First-principles data

The etch step (*O)Si(CH3)3 + HF(g) + MeOH(g) → (*O)SiF(CH3)2 + CH3OH(g) + CH4(g) (HF replacing CH3, with MeOH as the proton's relay) on α-cristobalite SiO2(101) with 2.4 OSiMe3 and 2.4 OH per nm² (1.63 nm² cell) was studied in transition-state theory on RPBE//r2SCAN+rVV10 (remark: r2SCAN+rVV10 missed its lab check on barriers), where its log10 of the rate constant of crossing the barrier in s⁻¹ (from the adsorbed state, 25 °C) equals -24.4 and its log10 of the rate constant of crossing the barrier in s⁻¹ (from the adsorbed state, 250 °C) equals -8.8.
The Sc_Hf-Y_Hf complex in monoclinic HfO2 (charge -1, spin 1/2, about C1 symmetry, nucleus: Sc with 7 O at 2.06 to 2.26 Å, part of the defect, 2.15 Å from the atom with the most spin) was studied in r2SCAN on HSE06 geometries (remark: transition-metal guests' couplings missed their lab check; this charge is never the stable one), where its isotropic ⁴⁵Sc hyperfine coupling a equals -14.5 MHz and its axial ⁴⁵Sc hyperfine coupling b (A∥ = a + 2b) equals 0.36 MHz.
the rupture of the Si–N bond of SiF3-N(SiH3)2 (a model cluster for silicon nitride) by a water molecule with the aid of the F⁻ anion in aqueous solution (microsolvated by 3 additional waters, etchant at 1 mol L⁻¹, second alternative to the lowest-energy path found, associative mechanism) was studied in ωB97M-V/SMD//B3LYP-D4 (remark: this method missed its lab check; rough, as a constrained structure stands in for a saddle; ωB97M-V's Si-N barriers are far below those from measured etch rates), where its Gibbs energy barrier at 25 °C (largest rise from the reactants or any minimum reached first) equals 37.8 kJ/mol.
Within HSE06 on r2SCAN geometries, an O atom (bonded to 1 In and 2 Ga; 2.77 Å from the defect) at an O vacancy holding one H (charge -1; as H on metal; the missing O was bonded to 3 Ga; nearest metals Ga at 1.8 Å, Ga at 1.8 Å, Ga at 2.0 Å, Ga at 3.3 Å and Ga at 3.6 Å) in amorphous In-Ga oxide (In:Ga = 1:5) (remark: such values missed their lab check; a learned potential made the glass; metals trap two of the electrons, and in HSE06 such forms are almost never as stable as charge +1) is found to have a quadrupole coupling C_Q of ¹⁷O of 6.46 MHz.
one Sr atom on free-standing monolayer 1H-WS2 with two neighbouring S vacancies in the upper face was studied in RPBE on r2SCAN+rVV10 geometries (remark: not checked against measurements), where its barrier to pass through the sheet from where it lands (from above) equals 9.39 eV and its barrier to pass through the sheet from where it lands (from below) equals 9.60 eV.
Within rev-vdW-DF2 with spin-orbit coupling, 6L MoS2 with AbA-BcB-CaC-AbA-CaC-AbA stacking (atomic planes listed from the bottom, A/B/C for anions and a/b/c for cations) (remark: not checked against measurements) is found to have a valence band maximum relative to the vacuum above (at Γ) of -5.552 eV, a share of the valence band maximum on layer 1 from the bottom of 0.00 %, a share of the valence band maximum on layer 2 from the bottom of 6 %, a share of the valence band maximum on layer 3 from the bottom of 23 %, a share of the valence band maximum on layer 4 from the bottom of 40 % and a share of the valence band maximum on layer 5 from the bottom of 25 %.
Within ωB97M-V//ωB97X-D3(BJ), the reactant complex of the gas-phase abstraction Ta(N(CH3)2)5 + OH → Ta(CH3NCH2)(N(CH3)2)4 + H2O (doublet) (remark: not checked against measurements) is found to have an enthalpy at 298 K relative to the separated reactants of -215.8 kJ/mol.
Within LAK on r2SCAN geometries, an O atom (bonded to 1 In, 2 Ga and 1 Zn at 1.90 to 2.47 Å) in amorphous mixed oxide of indium, gallium and zinc in the atomic proportions 2:3:1 (quenched sample no. 8, free of defects) (remark: such values missed their lab check; a learned potential made the glass) is found to have a quadrupole coupling C_Q of ¹⁷O of 5.68 MHz.
A C atom (in C3H9Si; bonded to 3 H and Si, and to Re of the surface) of the adsorbed product of the step SiMe3(NMe2) → SiMe3* + NMe2* on clean Re(0001) surface (θ = 0.95 nm⁻²) was studied in RPBE ΔSCF on r2SCAN+rVV10 geometries (remark: not checked against measurements; the product may have lower forms), where its core-level C 1s binding-energy shift (relative to C bonded to 3 H and Si in gaseous SiMe3(NMe2), after adding the adsorbate-free surface's work function) equals -1.10 eV.
A Ga atom (bonded to 5 O; 3.07 Å from the defect) at an O vacancy with one H 3.0 Å away (charge -1; as H on metal; the missing O was bonded to 3 Ga; the metals nearest to the vacant site are Ga at 1.0 Å, Ga at 1.8 Å, Ga at 2.5 Å, Ga at 3.0 Å and Ga at 3.2 Å) in Ga2O3 (amorphous) was studied in HSE06 on r2SCAN geometries (remark: such values missed their lab check; a learned potential made the glass; metals trap two of the electrons; includes a lasting rearrangement of the glass), where its quadrupole coupling C_Q of ⁷¹Ga equals -12.3 MHz.
Within ωB97M-V/SMD//B3LYP-D4 with no outer waters, the triply charged cation [Co(C3H4N2)(H2O)5]³⁺ in water (octahedral, singlet, ligand bound by 1 ring N, protonated at ring N; ligand, in any protonation state: imidazole) (remark: a species may have a lower form) is found to have an intrinsic atomic orbital charge on Co of 1.49 e, an intrinsic atomic orbital charge on the imidazole ligand of 0.37 e, a mean intrinsic atomic orbital charge per water ligand of 0.23 e and an intrinsic atomic orbital charge on the most positive H of 0.459 e.
In2S3 bilayer of the α-In2Se3 type, fourfold faces on the outside, going from AbBcA BaCcB to AbBcA CbAaC stacking by sliding (under 8 GPa of vertical compressive stress, atomic planes lettered upward, capitals mark anions) was studied in DFT (LDA) (remark: not checked against measurements; a layer's own planes slip at some shifts, so it may keep its form only by symmetry), where its lattice constant (fixed at the lone layer's) equals 3.824 Å, its change in the electrostatic potential step (vacuum above minus below) equals -90.3 mV and its switchable 2D polarization (half the magnitude of the change in the vertical dipole per area) equals 0.400 pC/m.
Within DFT-HSE06, C_O with added F near the a-HfO2/a-InGaZnO4 interface (0.9 Å from interface 1 on the amorphous InGaZnO4 side) (remark: one site in one model; a metastable level; the glass itself may hold the carrier; includes a wider rearrangement of the stack; this method missed its lab check) is found to have a transition level above valence band of amorphous InGaZnO4 (+2/+1) of 2.52 eV.
An O atom (bonded to 1 Ga and 3 Zn; 2.78 Å from the defect) at an O vacancy holding two H (charge 0; as two H on metals; the missing O was bonded to 1 Ga and 3 Zn; nearest metals Ga at 1.8 Å, Zn at 2.1 Å, Zn at 2.2 Å, Zn at 3.1 Å and Zn at 3.2 Å) in a-GaZnO (Ga:Zn = 1:2) was studied in HSE06 on r2SCAN geometries (remark: such values missed their lab check; a learned potential made the glass; includes a lasting rearrangement of the glass), where its quadrupole coupling C_Q of ¹⁷O equals 3.29 MHz.
Within LAK on r2SCAN geometries, an O atom (bonded to 2 Ga and 1 Zn at 1.84 to 2.02 Å) in a-GaZnO (Ga:Zn = 5:1) (quenched sample no. 6, free of defects) (remark: such values missed their lab check; a learned potential made the glass) is found to have a quadrupole coupling C_Q of ¹⁷O of 5.09 MHz.
Within DFT-r2SCAN, S on Si's site next to interstitial Cl in diamond cubic Si (Fd-3m) (charge 0, Cs symmetry, atom: the defect's Cl, with 1 Si as neighbours) is found to have a single-atom (Einstein) wavenumber (stiffest axis, with all other atoms held) of 349 cm-1, a single-atom (Einstein) wavenumber (middle axis, with all other atoms held) of 141 cm-1 and a single-atom (Einstein) wavenumber (softest axis, with all other atoms held) of 82 cm-1.
Within DFT-HSE06, Se on O's site in alpha-Al2O3 (R-3c) (charge +1, spin 1/2, about C2 symmetry, nucleus: O with 4 Al at 1.83 to 2.11 Å, 2.77 Å from the atom with the most spin, mean of 2 alike) (remark: this charge is never the stable one) is found to have an isotropic ¹⁷O hyperfine coupling a of -5.86 MHz, an axial ¹⁷O hyperfine coupling b (A∥ = a + 2b) of -2.65 MHz, a quadrupole coupling eQVzz/h of ¹⁷O of 2.46 MHz, a field-gradient asymmetry η of 0.68, a net spin on the atom (in its Voronoi cell) of 0.014 electrons and a net s spin on the atom (in its PAW sphere) of 0.001 electrons.
The Si_Zr-Y_Zr complex in baddeleyite (ZrO2) (charge 0, spin 1/2, about C1 symmetry, nucleus: Zr with 7 O at 2.03 to 2.28 Å, 4.24 Å from the atom with the most spin) was studied in DFT-HSE06 (remark: a lower, rearranged state exists), where its net f spin on the atom (in its PAW sphere) equals 0.001 electrons.
Within rev-vdW-DF2, the band of the symmetric C-H stretch of CH3 bonded to C (2 modes per cell) at the reacting site before the step O-SiH2(NEt2)* + H2O → O-SiH2(OH)* + HNEt2 (earlier: SiH2(NEt2)2 binds at O-H and loses NEt2 as HNEt2) on OH-terminated amorphous InGaZnO4 (6.9 OH nm⁻²) (cell area 1.2 nm²) (remark: such values missed their lab check in r2SCAN+rVV10; one small patch, and a learned potential made the glass) is found to have a harmonic wavenumber (intensity-weighted mean) of 2939 cm-1.
A Zn atom (neighbours O at 1.91, 1.96, 2.02 and 2.11 Å; nearest metal Zn at 2.77 Å; 2.35 Å from the defect) at interstitial H (charge +1; as a hydroxyl; nearest metals Zn at 2.2 Å, Zn at 2.4 Å, Zn at 2.4 Å, Zn at 2.5 Å and Zn at 3.2 Å) in amorphous In-Ga-Zn oxide (In:Ga:Zn = 2:1:3) was studied in HSE06 on r2SCAN geometries (remark: such values missed their lab check; a learned potential made the glass; includes a lasting rearrangement of the glass), where its quadrupole coupling C_Q of ⁶⁷Zn equals -25.9 MHz and its field-gradient asymmetry η equals 0.49.
Within DFT-r2SCAN, a Ga atom (bonded to 4 O; 2.71 Å from the defect) at interstitial H (charge +1; as a hydroxyl; nearest metals Zn at 2.4 Å, Zn at 2.4 Å, Zn at 2.6 Å, Ga at 2.7 Å and Zn at 2.7 Å) in amorphous Ga-Zn oxide (Ga:Zn = 1:1) (remark: not checked against measurements; a learned potential made the glass; includes a lasting rearrangement of the glass; without the cell's charged background, about 0.2 eV higher per unit of positive charge; with the core hole its sign may differ) is found to have an initial-state Ga 1s binding-energy shift (relative to its element's mean in the defect-free film) of 0.14 eV and an initial-state Ga 1s binding-energy shift (relative to the same atom without the defect) of 0.08 eV.
Within collision-limit rate theory on CCSD(T)//ωB97X-D3(BJ), the exchange reaction Ta(CH3)2I3(g) + Al(CH3)3(g) → Ta(CH3)3I2(g) + Al(CH3)2I(g) (remark: not checked against measurements; no saddle was found, and the real rate may be far lower; one step's saddle wasn't found in DFT) is found to have a log10 of an upper bound on the rate constant in cm³ molecule⁻¹ s⁻¹ (100 °C, high-pressure limit) of -9.6, a log10 of an upper bound on the rate constant in cm³ molecule⁻¹ s⁻¹ (200 °C, high-pressure limit) of -9.5, a log10 of an upper bound on the rate constant in cm³ molecule⁻¹ s⁻¹ (300 °C, high-pressure limit) of -9.5 and a log10 of an upper bound on the rate constant in cm³ molecule⁻¹ s⁻¹ (400 °C, high-pressure limit) of -9.4.
An In atom (bonded to 5 O; 3.22 Å from the defect) at interstitial H (charge +1; as a hydroxyl; nearest metals In at 2.7 Å, Zn at 2.7 Å, In at 2.8 Å, In at 2.9 Å and In at 3.2 Å) in a-InZnO (In:Zn = 5:1) was studied in DFT-r2SCAN (remark: not checked against measurements; a learned potential made the glass; includes a lasting rearrangement of the glass; without the cell's charged background, about 0.2 eV higher per unit of positive charge; with the core hole its sign may differ), where its initial-state In 1s binding-energy shift (relative to its element's mean in the defect-free film) equals -0.24 eV and its initial-state In 1s binding-energy shift (relative to the same atom without the defect) equals -0.20 eV.
B on Al's site next to Be on Al's site in wurtzite AlN (P63mc) (charge 0, spin 1/2, about C1 symmetry, nucleus: B with 4 N at 1.60 to 1.67 Å, part of the defect, 1.6 Å from the atom with the most spin) was studied in r2SCAN on HSE06 geometries (remark: in a test radical the isotropic part was over 25% off the all-electron value), where its isotropic ¹¹B hyperfine coupling a equals -25.9 MHz and its axial ¹¹B hyperfine coupling b (A∥ = a + 2b) equals 2.32 MHz.
An O atom (bonded to 1 In, 1 Ga and 1 Zn; 2.99 Å from the defect) at interstitial H (charge -1; as H on metal; nearest metals In at 1.7 Å, Zn at 2.2 Å, Ga at 3.0 Å, In at 3.1 Å and In at 3.5 Å) in amorphous mixed oxide of indium, gallium and zinc in the atomic proportions 10:1:1 was studied in DFT-r2SCAN (remark: not checked against measurements; a learned potential made the glass; usually not the lowest form at this charge; includes a lasting rearrangement of the glass; without the cell's charged background, about 0.2 eV higher per unit of positive charge; with the core hole its sign may differ), where its initial-state O 1s binding-energy shift (relative to its element's mean in the defect-free film) equals -0.32 eV and its initial-state O 1s binding-energy shift (relative to the same atom without the defect) equals 0.34 eV.
Within r2SCAN on HSE06 geometries, substitutional phosphorus on the silicon site adjacent to substitutional vanadium on the silicon site in 4H-SiC (4H structure, complex on a Si k-site and a second Si k-site, net charge +1, spin state S = 1/2, approximate point group C1) is found to have a net spin on all the C atoms of -0.05 electrons, a net spin on all the P atoms of 0.01 electrons, a net spin on all the Si atoms of 0.07 electrons and a net spin on all the V atoms of 0.97 electrons.
an intermediate in the gas-phase exchange of ligands between WOF4 and Al(C2H5)3 to give WO(C2H5)F3 and Al(C2H5)2F (singlet, with both the reactant and the product bonds) was studied in ωB97X-V, where its total Hirshfeld charge on the first reactant's atoms equals 0.02 e.
the conversion of Hf(CH3)2* and H* to Hf(CH3)* and CH4* on the Si-terminated (210) facet of HfSi (unit cell with b < c < a) was studied in harmonic transition-state theory on r2SCAN+rVV10//rev-vdW-DF2 (remark: the same calculation in rev-vdW-DF2 missed its lab check on barriers; the saddle is only one stage's, and another may be higher; DFT didn't follow the whole path), where its log10 of the backward rate constant in s⁻¹ (300 °C, per site at unit coverages) equals 9.2.
Within RPBE on rescaled rev-vdW-DF2 geometries, inward hopping of Cl at the Sc termination of ScSi(010) (axes c < a < b, 1.7 Cl atoms/nm², from its most stable site on the surface to that 2.15 to 4.3 Å deep) (remark: not checked against measurements; the saddle leads to a state with a displaced host atom) is found to have an overall barrier (without zero-point energy) of 5.83 eV.
Within HISS, H_O in a-InAlO (In:Al = 2:1) (mean across sites) (remark: a learned potential made the glass; not checked against measurements; leaves out levels buried in the valence band, so may be too shallow; some of its traps are shallow in r2SCAN, and may ionise in a larger cell) is found to have a filled Kohn-Sham defect level relative to the conduction band minimum (charge -1) of -1.47 eV.
Within DFT-r2SCAN, an O atom (bonded to 1 In and 2 Ga; 2.98 Å from the defect) at interstitial H (charge -1; as H on metal; nearest metals In at 1.8 Å, In at 1.8 Å, Ga at 3.0 Å, Ga at 3.1 Å and In at 3.3 Å) in a-InGaO (In:Ga = 2:1) (remark: such values missed their lab check; a learned potential made the glass; usually not the lowest form at this charge) is found to have a quadrupole coupling C_Q of ¹⁷O of 5.54 MHz and a field-gradient asymmetry η of 0.18.
Within B3LYP-D4/C-PCM, the wet-etch step in which HCl in water breaks the Al-N bond of the AlN cluster model Al(OH)2(H2O)-NHAl(OH)2(H2O) (3 extra explicit H2O, [preassociated etchant] = 1 M, direct route, no adduct) (remark: this method missed its lab check; the metal has fewer neighbors than in many solids, so may react far more easily than its film; the metal may hold too few waters; ωB97M-V's barriers on metals are below measured ones; forms with a further bridge, which can be much lower, were left out) is found to have a Gibbs energy rise at 25 °C (between the two points that set ωB97M-V's barrier) of 58.0 kJ/mol.